Computed values

Formula	System	Functional	Result
TS2 structure for aqueous-phase Si–O scission of Si(OH)3-OSiH3 (a molecular model of SiO2) by the HF2⁻ anion	3 further explicit waters, etchant at 1 mol/L, associative path; at this point: Si-O breaks and H transfer	B3LYP-D4/C-PCM	length of the Si–O bond to the leaving group 2.255 Å; unsigned wavenumber of the imaginary mode 152 1/cm
an adlayer of HCOO on Rh(211)	1.07 nm² cell	rev-vdW-DF2	adlayer formation energy per adsorbate at 7.5 nm⁻², from H2O(g), CH4(g) and H2(g) 1.26 eV; adlayer formation energy per adsorbate at 8.4 nm⁻², from H2O(g), CH4(g) and H2(g) 1.41 eV; adlayer formation energy per adsorbate at 9.4 nm⁻², from H2O(g), CH4(g) and H2(g) 1.66 eV; adlayer formation energy per adsorbate at 11.2 nm⁻², from H2O(g), CH4(g) and H2(g) 2.01 eV